## ordered Ta0.5Nb0.5B (Amm2), +1% uniaxial strain along [100]
PET-MAD-S 1.6 (machine-learned potential) results
volume per atom: 11 Å³/atom